Simulation summary

Crystal  Case  Method  Remark  Result
TS of the oxidative addition W(CO)$_{5}$(g) + H$_{2}$O(g) → WH(OH)(CO)$_{5}$(g)  on the singlet surface  ωB97X-D3(BJ)  -  modulus of the imaginary frequency ω‡ 1200 1/cm; C–H distance for the extra bond between the two reactants 1.78 Å; C-H Mayer bond order (extra bond between the reactants) 0.17; Hirshfeld partial charge summed over the first reactant's atoms 0.14 e
gas-phase reaction MgCp2 + HF → MgCpF + CpH  -  PBE0-D3(BJ)  not checked against measurements; the saddle lies below the separated products; the reactants first form a complex; the barrier from the reactants' complex may be much higher  one-step activation enthalpy at 298 K relative to the separated reactants -30.8 kJ/mol; activation entropy at 298 K and 1 bar for a single step, relative to separated reactants -129 J/(mol K)